Crystal & Case & Functional & Remark & Result \\
\hline
the gas-phase protolysis SiBr4 + CH3OH → SiBr3OCH3 + HBr & - & transition-state theory with Eckart tunneling on ωB97M-V//ωB97X-D3(BJ) & this method missed its lab check on rates & log10 of the fraction of collisions leading to reaction at 100 °C (high-pressure limit) -13.1; log10 of the fraction of collisions leading to reaction at 200 °C (high-pressure limit) -11.4; log10 of the fraction of collisions leading to reaction at 300 °C (high-pressure limit) -10.3; log10 of the fraction of collisions leading to reaction at 400 °C (high-pressure limit) -9.4 \\
reaction TiBr4* → TiBr3* + Br* on Si-terminated C54-TiSi2(111) precovered with 8.8 Br per nm² & slab area 1.36 × 10⁻¹⁴ cm² per cell & optB88-vdW//rev-vdW-DF2 & the same calculation in rev-vdW-DF2 missed its lab check on clean surfaces' barriers; the layer has a lower arrangement that the search missed; the barrier may be too high, as the path starts above the reactants' lowest state; the surface itself rearranges; the layer rearranges into a higher form than its reference, and a lower one may exist; the search may have missed a lower arrangement of the layer; may include a further rebuilding of the surface; the layer is metastable; DFT didn't follow the whole path; it binds differently on the clean surface & E$_{TS}$(covered) − E$_{TS}$(clean), both relative to the gas phase 2.91 eV \\